| Formula | Symmetry | Case | Functional | Remark | Surface energy per unit area [J/m²] | observed |
|---|---|---|---|---|---|---|
| silicon(IV) oxide | C222_1 | (1 1 0) slab, 4.3 Å thick | SevenNet-l3i5 (machine-learned potential) | - | 0.5 | SiO2 (phase not stated): mean surface energy = 0.287 J/m² |
| corundum-type In2O3 | R-3c | (0001) surface, 9.8 Å film | DFT-PBEsol | doubtful: it includes the strain energy of another functional's geometry | 1.1 | - |
| rock-salt BaS | Fm-3m | (110) surface, 8.9 Å film | SevenNet-l3i5 (machine-learned potential) | - | 0.5 | - |
| disilicon carbide | Fd-3m | (0 0 1) slab, 6.1 Å thick | non-SCC DFTB (tight binding) | - | 0.5 | - |